Pb2Ge5Si5 (P3m1)
functional: TPSS
density of states within about 0.4 eV of the Fermi level: 0.110 states/eV per atom